tetragonal CrMn2Si(110) slab (P4/mmm), film thickness 7.9 Å; WC (remark: doubtful); net moment: 0.2 μB/atom
hexagonal Y3RhPd2Sn3(10-10) slab (P-62m), film thickness 13.0 Å; r2SCAN+SOC; work function: 3.2 eV
hexagonal Sc3Co2In4 (P-6); r2SCAN; lattice constant a: 7.704 Å; lattice constant c: 3.349 Å
tetragonal LaIr2SnSb(100) slab (P4/nmm), film thickness 8.8 Å; r2SCAN; work function: 4.0 eV
orthorhombic FrCuO(100) slab (Cmcm), film thickness 9.1 Å; MS0; ionization energy: 2.4 eV
CsKSeF6 (P312), neutral Se interstitial, 27-atom cell; r2SCAN; net spin moment of the cell: 2 μB; largest spin moment on one atom: 1.104 μB
Ti2MnTe6, neutral Te vacancy (next to 1 Mn and 2 Ti) in a sheet, 27-atom cell, from the pure elements; LDA (remark: doubtful: it includes the strain energy of another functional's geometry); defect formation energy: 1.9 eV
cubic Sr2UNiO6 (Fm-3m); PBEsol (remark: doubtful); energy of formation: -2.6 eV/atom
orthorhombic Fr2TlTaO4 (Imm2), neutral V_Ta defect, 32-site supercell, all Δμ = 0 relative to the elemental phases; r2SCAN; defect formation energy: 16.5 eV
ErCrO4 (I41/a); PBEsol; net moment: 0.6 μB/atom
tetragonal ScCrO4 (I41/amd); PBEsol+U; density of states within about 0.4 eV of the Fermi level: 0.121 states/eV per atom; spin polarisation near the Fermi level: 99.96 %; largest spin moment on one atom: 1.046 μB
Cr3Si-type Mo3Si, Rh_Si defect, substitution level 1/8; r2SCAN; lattice constant a: 4.894 Å; mean distance from the doped site to its 12 nearest neighbours: 2.759 Å; change in volume per atom: 0.575 %
trigonal Cs2LaAgI6(10-10) slab (P-3m1), film thickness 21.7 Å; HSE06; computed smallest direct gap: 3.528 eV
hexagonal Sc6RuGe2 (P-62m); PBEsol; energy of formation: -0.6 eV/atom
orthorhombic LaSO(110) slab (Cmce), film thickness 8.0 Å; HSE06@PBE; ionization energy: 4.4 eV
Ta5W4Al (P4/mmm), (110) surface, 9.2 Å film; GAM; work function: 4.7 eV
rhombohedral Sc2PBi (R3m); HSE06 (remark: doubtful: it includes the strain energy of another functional's geometry); energy of formation: -1.2 eV/atom
PdAl2 (Pnma), Ag substituting for Pd, 1 in 8; r2SCAN; density of states within about 0.4 eV of the Fermi level: 0.227 states/eV per atom
monoclinic ZrNi5Zn7 (C2), neutral V_Zn defect (next to 4 Ni, 9 Zn and 1 Zr), 26 atoms per supercell; HSE06; density of states within about 0.4 eV of the Fermi level: 0.381 states/eV per atom
tetragonal ordered Mg0.25Cd0.25Zn0.5O (P-42m), neutral V_Zn defect, 32 atoms per supercell; PBEsol+SOC; net spin moment of the cell: 1.933 μB; largest spin moment on one atom: 0.230 μB; largest orbital moment on one atom, in size: 0.003 μB
Y2Mo2O7 pyrochlore, Sr_Y defect, substitution level 1/8; r2SCAN; substitution energy: 1.5 eV
monoclinic Cd3SSeTe (Cc); Stillinger-Weber (force field); lowest optical phonon at the zone centre (negative if imaginary): 66.53 cm⁻¹
monoclinic Fe2Pd3Ni(100) slab (C2/m), film thickness 15.8 Å; PBEsol; density of states within about 0.2 eV of the Fermi level: 0.842 states/eV per atom; spin polarisation near the Fermi level: -64.38 %; largest spin moment on one atom: 3.264 μB
ScSbO4 (C2/c), N substituting for O (next to 2 Sb and 1 Sc), 1 in 16; r2SCAN-L; net spin moment of the cell: 1 μB; largest spin moment on one atom: 0.564 μB
monoclinic TiPt4Pd3Si8 (Pm), neutral V_Si defect (site 2 of 8), 32 atoms per supercell; LDA; density of states within about 0.4 eV of the Fermi level: 0.400 states/eV per atom
tetragonal Hf4Zr3C2N5 (I4mm); SCAN+rVV10 (remark: doubtful: it includes the strain energy of another functional's geometry); energy of formation: -1.8 eV/atom
IrPTe (P21/c), (001) surface, 12.1 Å film; PBEsol; electron affinity: 4.7 eV
monoclinic Ge4Si3 (Cm), Al_Ge defect (site 6 of 8), substitution level 1/24; SevenNet-l3i5 (machine-learned potential); substitution energy: 0.1 eV
YScN2 (C2/m), (010) surface, 14.9 Å film; r2SCAN; electron affinity: 2.6 eV
monoclinic Ba3Sr3TiO8 (C2/m); rigid-ion Morse (force field); bulk modulus: 65 GPa
monoclinic ordered PbZr0.5Ti0.5O3 (Cm), neutral V_O defect (next to 1 Pb, 1 Ti and 1 Zr), 40-site supercell, all Δμ = 0 relative to the elemental phases; r2SCAN; defect formation energy: 5.3 eV
monoclinic La2YIn3S6 (C2/m); sX-LDA; computed band gap: 1.5 eV